Simulation summary

Within r2SCAN+rVV10//rev-vdW-DF2, the bond scission of adsorbed CHCCHCCCHCHO that gives CHCCHCCCHCO* and H* on ruthenium (10-11) (remark: the same calculation in rev-vdW-DF2 missed its lab check) is found to have an intrinsic activation energy of the surface step, from the adsorbed reactant of 0.07 eV and an ETS − E(gas-phase reactant) of -8.43 eV.
the bond scission of adsorbed BOH that gives OH* and B* on molybdenum (321) was studied in RPBE//rev-vdW-DF2, where its intrinsic activation energy of the surface step, from the adsorbed reactant equals 0.69 eV.
Within optB88-vdW//rev-vdW-DF2, the reaction CH2C(O)O* → CHC(O)O* + H* on Rh(111) (remark: the same calculation in rev-vdW-DF2 missed its lab check) is found to have an intrinsic activation energy of the surface step, from the adsorbed reactant of 0.88 eV.
Within RPBE//rev-vdW-DF2, the reaction Ir(MeCp)(cod)* → Ir(cyclo[CCH2CH2CHCHCH2CH2CH])(MeCp)* + H* on Ir(111) precovered with 5.6 NH per nm² (1.61 nm² cell, cod: 1,5-cyclooctadiene) (remark: the layer has a lower arrangement that the search missed; the search may have missed a lower arrangement of the layer; the reactant is unbound in this method, so this means little) is found to have an intrinsic activation energy of the surface step, from the adsorbed reactant of 1.77 eV.
the reaction SiBrI2* → SiBrI* + I* on Si-terminated tetragonal MoSi2(112) was studied in optB88-vdW//rev-vdW-DF2 (remark: the same calculation in rev-vdW-DF2 missed its lab check; the surface itself rearranges), where its intrinsic activation energy of the surface step, from the adsorbed reactant equals 0.36 eV.